Simulation summary

WC predicts that BaSr<sub>3</sub>Pd [Pm-3m] (remark: doubtful) has a DOS within ~0.2 eV of E<sub>F</sub> of 0.836 states/eV per atom.

HSE06 gives InVSe<sub>2</sub> [P-6m2] a DOS within ~0.2 eV of E<sub>F</sub> of 0.392 states/eV per atom, an average electron speed at the Fermi level of 4.615 10⁵ m/s, an isotropic shear modulus μ (Hill approximation) of 27.83 GPa, a Young's modulus (Voigt–Reuss–Hill average) of 70.75 GPa, an elastic stiffness coefficient c<sub>11</sub> of 129.2 GPa and an elastic stiffness coefficient c<sub>12</sub> of 39.63 GPa.

LDA gives Sr<sub>2</sub>MgIn<sub>3</sub> [Cm] a DOS within ~0.2 eV of E<sub>F</sub> of 0.435 states/eV per atom.

TM gives CuInSe2 [R3m] (on the lattice of CuInS2) a DOS within ~0.2 eV of E<sub>F</sub> of 0.048 states/eV per atom.

PBEsol gives Mg<sub>4</sub>Pt<sub>3</sub>AuGa<sub>2</sub> [C2] (+1% (001) biaxial strain) a DOS within ~0.2 eV of E<sub>F</sub> of 0.315 states/eV per atom, an energy difference ΔE with respect to the unstrained lattice of 1.821 meV/atom and a mean in-plane stress σ<sub>∥</sub> (positive = tensile) of 1.666 GPa.

HISS predicts that SrCuGe3 [I4mm] (on the lattice of SrPtGe3) has a DOS within ~0.2 eV of E<sub>F</sub> of 0.183 states/eV per atom.

r2SCAN gives FeMnO3 [R-3] a DOS within ~0.2 eV of E<sub>F</sub> of 0.345 states/eV per atom, a degree of spin polarisation around E<sub>F</sub> of -100 % and a highest spin moment of any atom of 3.757 Bohr magnetons.

r2SCAN gives AgSn [Cmcm] a DOS within ~0.2 eV of E<sub>F</sub> of 0.357 states/eV per atom, an orientationally averaged unscreened plasma frequency of 7.538 eV and a product of resistivity and electron mean free path, averaged over directions of 10.54 10⁻¹⁶ Ω m².

WC predicts that Rh<sub>2</sub>Sn<sub>3</sub>Si [Fmm2] has a DOS within ~0.2 eV of E<sub>F</sub> of 0.398 states/eV per atom.

r2SCAN gives LaCuO<sub>3</sub> [R-3c] (ε_[0001] = -2.4%, uniaxial) a DOS within ~0.2 eV of E<sub>F</sub> of 0.253 states/eV per atom, an energy difference ΔE with respect to the unstrained lattice of 4.685 meV/atom and a uniaxial stress (+ tensile, − compressive) of -5.462 GPa.

LDA (VWN) predicts that ScGe<sub>2</sub> [Cmcm] (ε_[001] = +1.2%, uniaxial) has a DOS within ~0.2 eV of E<sub>F</sub> of 0.413 states/eV per atom.

AM05 gives MgYScNi2 [I-4m2] (on the lattice of MgYScPt2) a DOS within ~0.2 eV of E<sub>F</sub> of 0.919 states/eV per atom.

HSEsol gives AgAuSn<sub>2</sub> [P4/mmm] (lattice fixed to that of AgInSn<sub>2</sub>) a DOS within ~0.2 eV of E<sub>F</sub> of 0.364 states/eV per atom.

r2SCAN predicts that Pt<sub>3</sub>Ni<sub>2</sub>Au [P4/mmm] (pressurized to 10 GPa) has a DOS within ~0.2 eV of E<sub>F</sub> of 0.814 states/eV per atom, a degree of spin polarisation around E<sub>F</sub> of -57.73 % and a highest spin moment of any atom of 0.981 Bohr magnetons.

LDA gives AlRuAs [P4/nmm] (lattice fixed to that of MgRuAs) a DOS within ~0.2 eV of E<sub>F</sub> of 0.255 states/eV per atom.

PBEsol gives LaTiO [P4/nmm] a DOS within ~0.2 eV of E<sub>F</sub> of 1.093 states/eV per atom, a degree of spin polarisation around E<sub>F</sub> of -31.27 % and a highest spin moment of any atom of 0.557 Bohr magnetons.